Computed values

Calculations on orthorhombic Ag2O3 (disilver trioxide) (space group Fdd2) (-2% isotropic strain within the (100) plane) with HSE06 yield a computed smallest direct gap of 2.184 eV, an energy relative to the unstrained cell of 5.919 meV/atom and a mean in-plane stress, positive in tension of -3.813 GPa.

Calculations on monoclinic TlSbF4 (space group C2) with HISS yield a lowest optical phonon at the zone centre (negative if imaginary) of 39.58 cm⁻¹.

Calculations on tetragonal AlGaSb2 (space group I-42d) with r2SCAN yield a density of 4.835 g/cm³, a mean distance to the nearest neighbour of 2.663 Å, a lattice constant a of 6.160 Å, a lattice constant c of 12.32 Å and a shortest distance from Ga to another atom of 2.660 Å.

With PET-OMat-S (machine-learned potential), we obtain for half-Heusler TaFeSb (space group F-43m) a bulk modulus of 171 GPa.